Compound  System  Functional  Remark  Result
free-standing (110) slab of polar orthorhombic (Pca21) ZrO<sub>2</sub> with 8 cation layers  polar axis c, with 3 × (O replaced by 2 F) on each face per 37 Å² cell  r²SCAN+rVV10  not checked against measurements; it may have no barrier to the lower form; only metastable  average metal–oxygen bond distance for surface O bonded to 3 cations 2.07 Å; Bader partial charge averaged over surface oxygen atoms bridging 3 cations -1.30 e
T-phase (P42/nmc) Hf<sub>0.5</sub>Zr<sub>0.5</sub>O<sub>2</sub> (100) film with 8 layers of metal ions and vacuum on both sides  indexed on a 3.6 × 3.6 × 5.2 Å cell, Hf and Zr in alternate planes, with 1 H2O taken up on each face per 37 Å² cell  r²SCAN+rVV10  not checked against measurements; it may have no barrier to the lower form; only metastable  average metal–oxygen bond distance for surface O bonded to 3 cations 2.10 Å; Bader partial charge averaged over surface oxygen atoms bridging 3 cations -1.31 e; average metal–OH bond length of surface μ_1-OH 2.02 Å; average Bader charge of surface OH bonded to 1 cation -0.68 e; mean d(M–OH) for surface OH bonded to 2 cations 2.21 Å; Bader group charge averaged over surface OH species with 2-fold cation coordination -0.71 e